First-principles data

TaN in #189, Ga diffusing by the vacancy mechanism, Ta-site substitutional–vacancy pair, vacancy also on the Ta site / optB86b-vdW on r²SCAN geometries (remark: not checked against measurements; may not be converged with the cell's size) / solute-vacancy binding energy (positive if they attract) -0.17 eV
gaseous Pt(OH)(Me-amd)⁻, doublet, rearranged, anion of: (N,N'-dimethylacetamidinato)(hydroxo)platinum / ωB97X-D3(BJ) / zero-point energy 3.935 eV
amorphous oxide with a metal composition of In:Ga:Zn = 3:2:1, In atom (bonded to 5 O at 2.10 to 2.39 Å), defect-free, melt-quenched sample 8 / HSE06 on r²SCAN geometries (remark: such values missed their lab check, which had only other elements; a learned potential made the glass) / quadrupole coupling C_Q of ¹¹⁵In 171 MHz
reactant complex of the gas-phase protolysis MoH2Cp2 + CH3CH(CH3)OH → MoH(CH3CH(CH3)O)Cp2 + H2, singlet state / ωB97M-V//ωB97X-D3(BJ) (remark: not checked against measurements) / enthalpy at 298 K relative to the separated reactants -31.9 kJ/mol
a parallel bilayer of CdCl2 on SnSe2 sliding from AbC AbC to AbC BcA stacking, sites lettered from the bottom, anions in capitals, strained to a common lattice / HSE06-D3(BJ) on r²SCAN+rVV10 geometries (remark: not checked against measurements) / change in the electrostatic potential step (vacuum above minus below) -19.8 mV / switchable 2D polarization (half the magnitude of the change in the vertical dipole per area) 0.088 pC/m
the reaction Al(N(CH3)2)3* + CuI* → Al(N(CH3)2)3I* + Cu* on Al/Cu-terminated η2-CuAl(001) (axes b < c < a) / harmonic transition-state theory on RPBE//rev-vdW-DF2 (remark: the barrier may be too low, as DFT didn't follow the whole path) / log10 of the forward rate constant in s⁻¹ (200 °C, per site at unit coverages) -2.6 / log10 of the forward rate constant in s⁻¹ (300 °C, per site at unit coverages) -0.1 / log10 of the forward rate constant in s⁻¹ (400 °C, per site at unit coverages) 1.7 / log10 of the backward rate constant in s⁻¹ (300 °C, per site at unit coverages) 9.3
chlorine-modified reconstructed m-HfO₂(001), with O replaced by 2 Cl (2.8 per 100 Å²), recoil ejection of Hf from the surface, Hf launched straight out along the surface normal, 4×Hf-O + 2×Hf-Cl bonds, 3.39 Å under the highest atom, A = 1.06 nm², T = 0 K / RPBE on r²SCAN geometries (remark: not checked against measurements) / frozen-atom removal energy (to take neutral Hf far away with every atom frozen) 21.45 eV
added Ga atom in a-WO₃, EF at midgap / DD-PBE0 on r²SCAN geometries (remark: not checked against measurements; a learned potential made the glass) / most stable charge state 3 e
α-cristobalite SiO2(101) with 4.9 single silanols per nm², Si atom (in a molecule with no bond to the surface; bonded to 3 H and N) of intact adsorbed SiH3(NMe2), coverage 0.61 per nm² / PBEsol ΔSCF on r²SCAN+rVV10 geometries (remark: its lab check passed, but had no case like this) / core-level Si 2p3/2 binding energy (from the vacuum level of the adsorbate-free surface, calibrated to one measured line) 106.77 eV / core-level Si 2p3/2 binding-energy shift (relative to the substrate's own line) -1.63 eV
slab model of the orthorhombic Pca21 Hf₀.₅Zr₀.₅O₂ (100) surface (free-standing, 4 cation layers), [001] polar axis, Hf and Zr on alternating atomic planes, H₂O adsorbed on both surfaces at 2 per 26 Å² each / r²SCAN+rVV10 (remark: not checked against measurements) / surface stress along the cell's 5.04 Å edge (positive if tensile) 0.52 N/m / surface stress perpendicular to the cell's 5.04 Å edge (positive if tensile) -1.18 N/m / magnitude of the shear surface stress along the cell's 5.04 Å edge 1.29 N/m
surface reaction CH₃CH(CH₃)OH_ads → CH₃CH(CH₂)OH_ads + H_ads on Ru(0001) with 2.9 × 10¹⁴ cm⁻² of preadsorbed CH₂CHCH₂, slab cell with a surface area of 1.02 nm² / harmonic transition-state theory on r²SCAN+rVV10//rev-vdW-DF2 (remark: the same calculation in rev-vdW-DF2 missed its lab check on clean surfaces' barriers; any barrier to entering the layer is left out; may be too fast, as any rise to the separated fragments isn't counted) / log10 of the reaction probability per collision from the gas (300 °C, if the layer doesn't block it) -3.0
CuAl₂ in #140, random substitution of aluminum by hafnium, 2.9 defects per 100 lattice sites, i.e. 4% of the Al sublattice, static lattice, directionally averaged / r²SCAN + Kubo-Greenwood on PBEsol geometries (remark: many defects may have changed form on relaxing) / residual resistivity 28.9 μΩ cm / residual resistivity per defect concentration 10 μΩ cm per % of sites
V_O+N near the SiO₂/4H-SiC polar-face interfaces, in a-SiO₂ 0.7 Å from interface 2, the C-face 4H-SiC(000-1)/a-SiO₂ interface / HSE06 (remark: one site in one model; not checked against measurements) / passivation reaction energy (negative if exothermic) exchanging atoms with N2 molecules (Fermi level at mid-gap of 4H-SiC) 0.49 eV / passivation reaction energy (negative if exothermic) from NH3, releasing 3/2 H2 (Fermi level at mid-gap of 4H-SiC) 1.60 eV
cleavage of AlCl₃* into AlCl₂* and Cl* on the (111) face of Al/Sc-terminated Al₃Sc predosed with 2.5 Me-amd per square nanometre, 2.03 nm² cell, Me-amd: N,N'-dimethylacetamidinate / RPBE//rev-vdW-DF2 (remark: the saddle has no imaginary mode on a rigid slab; the layer rearranges into a higher form than its reference, and a lower one may exist; the top lies below the separated reactants or products) / energy of the transition state relative to the gas-phase reactant -0.22 eV
fluorinated bixbyite In₂O₃(111), F areal density 3.4 × 10¹⁴ cm⁻², top In atom (originally bonded to 3 O and 3 F) carrying 3 CH3COO (the surface has 3 F fewer), 1.78 nm² slab cell / r²SCAN+rVV10 (remark: a state may be metastable) / Bader charge of the In atom 1.97 e / total Bader charge of the ligands -2.08 e / outward displacement of the In atom -0.08 Å / length of the In atom's shortest bond to the surface 2.10 Å / number of the In atom's remaining bonds to the surface 3
MoO₂Br₂* → MoOBr₂* + O* on Si-terminated tetragonal MoSi₂(112) with 16.9 preadsorbed Si atoms/nm², slab cell with a surface area of 1.24 nm² / harmonic transition-state theory on optB88-vdW//rev-vdW-DF2 (remark: the same calculation in rev-vdW-DF2 missed its lab check on clean surfaces' barriers; the surface itself rearranges; the layer rearranges into a lower form than its reference; the layer has a lower arrangement that the search missed; the barrier may be too high, as the path starts above the reactants' lowest state; counts from the reactant's rearranged layer; the top may be too high, as its layer is in a higher form than the reactant's; may be too fast, as any rise to the separated fragments isn't counted) / log10 of the forward rate constant in s⁻¹ (200 °C) 6.9 / log10 of the forward rate constant in s⁻¹ (300 °C) 7.9 / log10 of the forward rate constant in s⁻¹ (400 °C) 8.6